| compound | symmetry | case | theory | remark | result |
|---|---|---|---|---|---|
| oxygen vacancy near the Al2O3/Ge(001) interface | - | 0.4 Å into the amorphous Al2O3 from interface 1, the upper (001) face of Ge against Al2O3, at a site bonded to 1 Al + 2 Ge, Fermi level at the VBM of Ge, against O2 molecules | HISS | one site in one model; includes a wider rearrangement of the stack; the carrier is trapped on other atoms nearby; its rebonding leaves an atom further out short of a bond; not checked against measurements | formation energy (charge -1) 4.85 eV; formation energy (charge -2) 5.64 eV |
| 3C-silicon carbide | F-43m, No. 216 | Cl_C defect, net charge +3 e | HSE06 (partly with r²SCAN force constants) + T-matrix | not checked against measurements; the defect's scattering is probably a little low; a charged defect's resonance can depend on the cell's size; from a small supercell, whose images affect the defect strongly | lowest resonant phonon-scattering frequency (sharp or broad, from the scattering phase shifts) 7.0 THz |
| C-type scandia | - | Al_Sc–F_O center, global-minimum configuration found for each charge state | DFT-HSE06 | not checked against measurements | transition level above valence band (+1/0) 5.35 eV; pressure coefficient of the transition level's height above the valence band (+1/0) 7 meV/GPa; pressure coefficient of the transition level's depth below the conduction band (+1/0) 1 meV/GPa |
| cubic nickel disilicide (NiSi2) | Fm-3m, No. 225 | vacancy-assisted ruthenium migration, substituting for Ni, as a complex with a vacant Ni site | optB86b-vdW on r²SCAN geometries | not checked against measurements | solute-vacancy binding energy (positive if they attract) 0.02 eV |